First-principles data

ωB97M-V//r2SCAN+rVV10 run on otherwise unpassivated AlAs(110) surface, reaction H2(g) + CH3* → H* + CH4(g) (exchange with a surface group; the molecule's H atom bonds to the surface group's C atom, and the rest of the molecule stays on the surface) at a surface Al atom, neighbouring As site occupied by H, cell area 1.36 nm² (remark: not checked against measurements) finished: surface reaction barrier from the adsorbed reactant, E_act = 1.42 eV, energy of the transition state above the separated reactants = 1.26 eV, reverse activation energy from the adsorbed products = 1.40 eV, overall kinetic barrier for reaction and desorption (largest cumulative climb between any state and a later one) = 1.42 eV